Simulation summary

Task: estimate the r2SCAN result for calcium dioxide (space group No. 15).
Answer: enthalpy of formation -2.16 eV per atom
Measurements on CaO2 (I4/mmm) find a formation enthalpy of -157.5 kcal/mol.

Q: What does PBEsol give for the (111) surface of Ta6AlSn (space group Pm-3)?
A: The E_surf is 2.14 J/m^2.

Q: What does HSE06 give for the zirconium tungsten nitride ZrW2N4 (space group No. 26)?
A: The calculated bandgap energy is 0.25 eV.

Q: What does r2SCAN+rVV10 give for ordered Sn2SiSe1.5S2.5 (space group No. 1)?
A: The enthalpy of formation is -0.57 eV per atom.

Q: What does r2SCAN give for PaOs2 intermetallic (space group No. 194)?
A: The enthalpy of formation is -0.30 eV per atom.

Task: estimate the r2SCAN result for zinc silicofluoride (space group No. 148) (temperature: 300).
Answer: highest principal lattice thermal conductivity (LTC) at 300 K from an r2SCAN phonon BTE calculation 6.12 W/m-K, isotopically pure average lattice thermal conductivity at 300 K (r2SCAN, BTE) 5.10 W/m-K, four-phonon scattering rate of heat-carrying phonons normalized to their total rate at 300 K (Boltzmann equation, r2SCAN functional) 12.2 %, phonon mean free path at 50% cumulative lattice thermal conductivity at 300 K (BTE, r2SCAN) 22.4 nm, BTE-calculated LTC along the a axis at 300 K using r2SCAN 4.55 W/m-K and lattice contribution to the thermal conductivity along b at 300 K (Boltzmann transport, r2SCAN meta-GGA) 4.55 W/m-K

Q: What does r2SCAN, of the electrons alone, at long wavelengths give for the barium zirconium sulfide Ba3ZrS5 (space group No. 123)?
A: The Δn is 0.151 and the refractive index (RI) is 2.426.

Q: What does r2SCAN give for the (211) surface plane of niobium rhodium germanide Nb12RhGe3 (space group No. 202)?
A: The E_surf is 2.15 J/m^2.

Task: estimate the Boltzmann transport with scattering in proportion to the density of states (r2SCAN's bands fitted to HSE06's, with spin-orbit coupling) result for the lanthanum silicide La4Si3 (space group No. 220) (temperature: 600, bands: hse06).
Answer: thermopower of the undoped material at 600 K with DOS-proportional scattering 36 μV/K

Task: estimate the r2SCAN result for ScMgB4 (space group Immm).
Answer: total magnetic moment per atom 0.00 μB per atom

Task: estimate the r2SCAN result for the tungsten beryllium carbide WBeC2 (space group No. 122).
Answer: density 7.99 g/cm3, cohesive energy Ec 6.26 eV per atom and electronic density of states at the Fermi level N(EF) 0.027 per eV per atom

Task: estimate the r2SCAN+rVV10 result for ordered WAs2Te1.5Se0.5 (space group No. 6).
Answer: calculated bandgap energy 0.73 eV